{"formula": "reaction Mo(N(CH3)2)4* → Mo(N(CH3)2)3* + N(CH3)2* on Mo(110) precovered with 24.0 B per nm²", "case": "A = 1.75 nm²", "xc": "r2SCAN+rVV10//rev-vdW-DF2", "remark": "the same calculation in rev-vdW-DF2 missed its lab check on clean surfaces' barriers; the saddle has no imaginary mode on a rigid slab; the surface itself rearranges; the search may have missed a lower arrangement of the layer", "forward activation barrier from the adsorbed reactant [eV]": 0.07, "transition-state energy relative to the gas-phase reactant [eV]": -4.35}
{"formula": "decomposition of adsorbed CH2NH2 to adsorbed CH2 and adsorbed NH2 on the Ru(10-11) surface", "xc": "RPBE//rev-vdW-DF2", "forward activation barrier from the adsorbed reactant [eV]": 1.13}